Calculated properties

Ni2Pd (Fmmm, No. 69)
functional: r2SCAN
D(E) averaged from about 0.4 eV below to about 0.4 eV above EF: 1.073 states/eV per atom
spin polarization near the Fermi level: -70.17 %
max. Γ phonon freq. (computed cell): 268.2 cm^-1
maximum atom-resolved spin moment: 0.854 μ_B

Pt6HfSi4 (P-6m2, No. 187)
functional: HSE06
D(E) averaged from about 0.4 eV below to about 0.4 eV above EF: 0.227 states/eV per atom

CdCs2Br (Cmcm, No. 63)
functional: r²SCAN+SOC
D(E) averaged from about 0.4 eV below to about 0.4 eV above EF: 0.410 states/eV per atom

Ta5NbCd3Ag (Amm2)
functional: PBEsol
D(E) averaged from about 0.4 eV below to about 0.4 eV above EF: 0.550 states/eV per atom
G_Hill: 64.98 GPa
polycrystalline Young's modulus (Hill): 168.6 GPa
max. Γ phonon freq. (computed cell): 238.8 cm^-1
alloy formation enthalpy from the Amm2 parent compounds Ta6Cd3Ag and Nb6Cd3Ag: 1.873 meV per atom
Hill-averaged Poisson ratio: 0.297

ordered Hf0.25Zr0.75RuSb (P-43m, No. 215)
functional: r²SCAN+SOC
D(E) averaged from about 0.4 eV below to about 0.4 eV above EF: 1.049 states/eV per atom
alloy formation enthalpy from the F-43m parent compounds HfRuSb and ZrRuSb: -0.258 meV per atom

In4Ag3ZnZr4 (Imm2, No. 44)
functional: r2SCAN
D(E) averaged from about 0.4 eV below to about 0.4 eV above EF: 0.608 states/eV per atom
max. Γ phonon freq. (computed cell): 204.2 cm^-1
alloy formation enthalpy from the P63/mmc parent compounds ZrAgIn and ZrZnIn: 4.103 meV per atom

Sc3Bi2S (C2/m)
functional: LDA
D(E) averaged from about 0.4 eV below to about 0.4 eV above EF: 0.438 states/eV per atom

Ni4Cr (I4/m, No. 87)
functional: TM
D(E) averaged from about 0.4 eV below to about 0.4 eV above EF: 1.356 states/eV per atom

TaNbCN (P31m, No. 157)
functional: HSE06
D(E) averaged from about 0.4 eV below to about 0.4 eV above EF: 0.264 states/eV per atom

Zr2HfB2 (C2/m, No. 12)
functional: optB88-vdW
D(E) averaged from about 0.4 eV below to about 0.4 eV above EF: 0.672 states/eV per atom

Sn3Ru6TaZr2 (Cmmm, No. 65)
functional: LDA
D(E) averaged from about 0.4 eV below to about 0.4 eV above EF: 0.534 states/eV per atom

W3Ta8Mo (Immm)
functional: PBEsol
D(E) averaged from about 0.4 eV below to about 0.4 eV above EF: 0.941 states/eV per atom
G_Hill: 72.98 GPa
polycrystalline Young's modulus (Hill): 198.7 GPa
max. Γ phonon freq. (computed cell): 215.8 cm^-1
alloy formation enthalpy from the Fm-3m parent compounds WMo3 and WTa3: -41.74 meV per atom
Hill-averaged Poisson ratio: 0.361

GaMg2Si (C2, No. 5)
functional: WC
D(E) averaged from about 0.4 eV below to about 0.4 eV above EF: 0.230 states/eV per atom

ZnRuHf2 (P4/mmm, No. 123)
functional: r2SCAN
D(E) averaged from about 0.4 eV below to about 0.4 eV above EF: 0.390 states/eV per atom

Rh6Lu2YCa3 (Cmmm, No. 65)
functional: PBEsol
D(E) averaged from about 0.4 eV below to about 0.4 eV above EF: 0.381 states/eV per atom
G_Hill: 42.51 GPa
polycrystalline Young's modulus (Hill): 111.1 GPa
max. Γ phonon freq. (computed cell): 243.1 cm^-1
alloy formation enthalpy from the P4/mmm parent compounds CaYRh2 and CaLuRh2: 1.191 meV per atom
Hill-averaged Poisson ratio: 0.307

Ga3Y6Cd2Si (I4mm, No. 107)
functional: HSE06
D(E) averaged from about 0.4 eV below to about 0.4 eV above EF: 0.446 states/eV per atom

FrPtCl6 (R-3m)
functional: r2SCAN
D(E) averaged from about 0.4 eV below to about 0.4 eV above EF: 1.346 states/eV per atom
G_Hill: 3.06 GPa
polycrystalline Young's modulus (Hill): 8.51 GPa
elastic modulus C11: 18.76 GPa
elastic modulus C12: 10.85 GPa
elastic modulus C13: 7.07 GPa

tungsten pentafluoride (WF5) (C2/c, No. 15), -1.2% biaxial strain in the (001) plane
functional: r2SCAN
D(E) averaged from about 0.4 eV below to about 0.4 eV above EF: 0.550 states/eV per atom

lithium (Li) (Im-3m, No. 229)
functional: vdW-DF2
D(E) averaged from about 0.4 eV below to about 0.4 eV above EF: 0.486 states/eV per atom

ordered Hf0.5Ti0.5S0.25Se1.75 (P3m1, No. 156)
functional: rVV10
D(E) averaged from about 0.4 eV below to about 0.4 eV above EF: 0.296 states/eV per atom
G_Hill: 23.06 GPa
polycrystalline Young's modulus (Hill): 57.23 GPa
elastic modulus C11: 111.5 GPa
elastic modulus C12: 25.38 GPa
elastic modulus C13: 14.20 GPa

GaSb6P2As5 (R3m, No. 160)
functional: PBEsol
D(E) averaged from about 0.4 eV below to about 0.4 eV above EF: 0.275 states/eV per atom

TaSi5C6 (P3m1, No. 156)
functional: PBEsol+SOC
D(E) averaged from about 0.4 eV below to about 0.4 eV above EF: 0.179 states/eV per atom

SnHfTe4 (P-1, No. 2)
functional: rVV10
remark: doubtful: it relaxed to a cell whose proportions differ from the given one's by over 8%
D(E) averaged from about 0.4 eV below to about 0.4 eV above EF: 0.559 states/eV per atom

PtNb4 (Fmmm, No. 69)
functional: r²SCAN+D3(BJ)
D(E) averaged from about 0.4 eV below to about 0.4 eV above EF: 0.966 states/eV per atom

Ge3In2S6 (R3m, No. 160), on the lattice of Ge3Bi2S6
functional: LDA
D(E) averaged from about 0.4 eV below to about 0.4 eV above EF: 0.190 states/eV per atom

Ga3RuMg2 (R-3m, No. 166)
functional: OFR2
D(E) averaged from about 0.4 eV below to about 0.4 eV above EF: 0.392 states/eV per atom

Hg3AgMg2 (R-3m, No. 166)
functional: rSCAN
D(E) averaged from about 0.4 eV below to about 0.4 eV above EF: 0.305 states/eV per atom

Rh10ScZr (C2/m, No. 12), -2.25% uniaxial strain along [100]
functional: LDA
D(E) averaged from about 0.4 eV below to about 0.4 eV above EF: 1.098 states/eV per atom
total energy per atom referenced to zero strain: 5.231 meV per atom
uniaxial stress σ (positive in tension): -5.359 GPa

ZrSSe (Pmn2_1, No. 31), on the lattice of TiSSe
functional: rVV10
D(E) averaged from about 0.4 eV below to about 0.4 eV above EF: 0.180 states/eV per atom

ordered Mg0.25Zn0.75ZrBi (I4mm, No. 107)
functional: PBEsol
D(E) averaged from about 0.4 eV below to about 0.4 eV above EF: 0.468 states/eV per atom
G_Hill: 34.73 GPa
polycrystalline Young's modulus (Hill): 89.51 GPa
max. Γ phonon freq. (computed cell): 281.4 cm^-1
alloy formation enthalpy from the P4/nmm parent compounds MgZrBi and ZnZrBi: 11.28 meV per atom
Hill-averaged Poisson ratio: 0.289

diniobium carbide (Nb2C) (P-3m1, No. 164)
functional: HSE03
D(E) averaged from about 0.4 eV below to about 0.4 eV above EF: 0.309 states/eV per atom

Pb2Fe (Fmmm, No. 69)
functional: v2-sregTM
D(E) averaged from about 0.4 eV below to about 0.4 eV above EF: 0.639 states/eV per atom
maximum atom-resolved spin moment: 2.439 μ_B